Calculated properties

Crystal & Space group & Theory & Result \\
\hline
SrBiO3 & P21/c & r2SCAN, quasi-harmonic to first order & mean linear thermal expansion coefficient at 300 K from r2SCAN 11.0 ppm/K; r²SCAN mean coefficient of linear thermal expansion (CLTE) between 300 and 1000 K 12.1 ppm/K; thermodynamic Gruneisen parameter γ_th at T = 300 K from the r2SCAN meta-GGA 1.70; constant-volume thermal pressure coefficient at 300 K from the r2SCAN functional 3.93 MPa/K \\
Sc2WO6 & P42/mnm, #136 & r²SCAN & mass per unit volume 5.82 g/cc; E_compound − E_competing phases 9 meV atom⁻¹; cohesive energy per atom 6.87 eV/atom \\
Gd2Fe2Br & P63/mmc, #194 & r²SCAN & mass per unit volume 7.55 g/cc; E_compound − E_competing phases 12 meV atom⁻¹; cohesive energy per atom 4.32 eV/atom; electronic DOS g(E_F) 0.32 per eV per atom \\
LiSr3RuO6(10-14) & R-3c, #167 & r²SCAN & surface energy γ 1.19 J m-2 \\
NaMoO2 & R-3m, #166 & r2SCAN+U & bulk modulus B 108 GPa \\
Li2AgF5 & C2/m & r²SCAN & magnetic moment 0.00 μB/atom \\
Fe2Pt & I4/mmm & r²SCAN & V/N 13.2 Å³ per atom \\
Bi2CdO5 & Pbca, #61 & r²SCAN & V/N 14.9 Å³ per atom \\